Relaxed structures from a DFT study of MoO2I adsorbed on Mo(110) precovered with 6.2 O per nm²

They can include metastable forms and reference structures, such as a clean host or a free molecule. Learned potentials proposed many of the starting structures, and made any amorphous part.

A slab (IMo65O9), relaxed in rev-vdW-DF2 with the first 32 atoms held:
75
Lattice="10.9074 0 0 -3.6358 10.2836 0 0 0 22.5" pbc="T T F"
Mo 0 0 6
Mo 2.727 0 6
Mo 5.454 0 6
Mo 8.181 0 6
Mo -0.909 2.571 6
Mo 1.818 2.571 6
Mo 4.545 2.571 6
Mo 7.272 2.571 6
Mo -1.818 5.142 6
Mo 0.909 5.142 6
Mo 3.636 5.142 6
Mo 6.363 5.142 6
Mo -2.727 7.713 6
Mo 0 7.713 6
Mo 2.727 7.713 6
Mo 5.454 7.713 6
Mo 0.909 1.285 8.226
Mo 3.636 1.285 8.226
Mo 6.363 1.285 8.226
Mo 9.089 1.285 8.226
Mo 0 3.856 8.226
Mo 2.727 3.856 8.226
Mo 5.454 3.856 8.226
Mo 8.181 3.856 8.226
Mo -0.909 6.427 8.226
Mo 1.818 6.427 8.226
Mo 4.545 6.427 8.226
Mo 7.272 6.427 8.226
Mo -1.818 8.998 8.226
Mo 0.909 8.998 8.226
Mo 3.636 8.998 8.226
Mo 6.363 8.998 8.226
Mo 5.441 0.003 10.429
Mo 4.545 2.577 10.438
Mo 7.302 2.58 10.397
Mo -0.007 7.691 10.397
Mo 2.753 7.706 10.434
Mo 8.168 7.725 10.446
Mo 8.197 0.009 10.5
Mo -0.851 2.57 10.492
Mo 1.828 2.562 10.48
Mo -1.806 5.148 10.489
Mo 0.932 5.143 10.493
Mo 3.643 5.13 10.491
Mo 6.358 5.152 10.486
Mo 5.442 7.723 10.471
Mo -3.628 10.274 10.523
Mo -0.906 10.255 10.47
Mo 6.381 1.392 12.541
Mo 8.232 3.805 12.602
Mo 0.974 8.897 12.569
Mo 0.9 1.247 12.687
Mo 3.658 1.25 12.708
Mo 2.775 3.776 12.699
Mo 5.552 3.853 12.69
Mo -0.954 6.407 12.656
Mo 1.753 6.412 12.669
Mo 7.249 6.424 12.664
Mo 4.475 6.474 12.747
Mo -1.712 8.939 12.686
Mo 3.679 9.076 12.703
Mo 9.004 1.327 12.788
Mo 0.121 3.765 12.84
Mo 6.476 8.887 12.824
O 8.569 5.37 13.809
O -0.423 2.172 13.945
O 0.386 5.441 13.876
O 3.071 5.483 13.858
O 5.891 5.509 13.863
O 4.971 8.125 13.918
O -3.058 9.889 13.885
O -0.231 9.815 13.988
O 7.524 0.48 14.058
Mo 5.441 0.1 14.37
I 4.093 2.697 15.172

A slab (Mo64O7), relaxed in rev-vdW-DF2 with the first 32 atoms held:
71
Lattice="10.9074 0 0 -3.6358 10.2836 0 0 0 22.5" pbc="T T F"
Mo 0 0 6
Mo 2.727 0 6
Mo 5.454 0 6
Mo 8.181 0 6
Mo -0.909 2.571 6
Mo 1.818 2.571 6
Mo 4.545 2.571 6
Mo 7.272 2.571 6
Mo -1.818 5.142 6
Mo 0.909 5.142 6
Mo 3.636 5.142 6
Mo 6.363 5.142 6
Mo -2.727 7.713 6
Mo 0 7.713 6
Mo 2.727 7.713 6
Mo 5.454 7.713 6
Mo 0.909 1.285 8.226
Mo 3.636 1.285 8.226
Mo 6.363 1.285 8.226
Mo 9.089 1.285 8.226
Mo 0 3.856 8.226
Mo 2.727 3.856 8.226
Mo 5.454 3.856 8.226
Mo 8.181 3.856 8.226
Mo -0.909 6.427 8.226
Mo 1.818 6.427 8.226
Mo 4.545 6.427 8.226
Mo 7.272 6.427 8.226
Mo -1.818 8.998 8.226
Mo 0.909 8.998 8.226
Mo 3.636 8.998 8.226
Mo 6.363 8.998 8.226
Mo 7.271 2.545 10.428
Mo 0.027 7.71 10.419
Mo 2.748 7.714 10.45
Mo 1.812 10.281 10.435
Mo -0.885 2.568 10.49
Mo 1.814 2.571 10.458
Mo 4.549 2.56 10.46
Mo 3.643 5.134 10.49
Mo 6.361 5.141 10.489
Mo -1.806 5.152 10.483
Mo 0.915 5.153 10.489
Mo -2.731 7.734 10.458
Mo 5.454 7.716 10.462
Mo -3.622 10.279 10.498
Mo -0.898 10.282 10.453
Mo 4.564 10.271 10.488
Mo 3.694 1.286 12.591
Mo 6.395 1.299 12.61
Mo 9.038 1.408 12.643
Mo 2.809 3.787 12.639
Mo 8.217 3.832 12.629
Mo -1.732 8.917 12.587
Mo 0.905 8.979 12.561
Mo 3.573 9.042 12.592
Mo 1.034 1.189 12.705
Mo 5.608 3.833 12.672
Mo -0.976 6.391 12.671
Mo 1.738 6.436 12.689
Mo 7.218 6.425 12.672
Mo 4.456 6.454 12.745
Mo 0.168 3.768 12.844
Mo 6.374 8.89 12.83
O 3.067 5.403 13.832
O 8.548 5.398 13.838
O -3.074 9.809 13.831
O -0.373 2.12 13.851
O 0.382 5.436 13.877
O 5.83 5.448 13.863
O 4.847 8.171 13.885
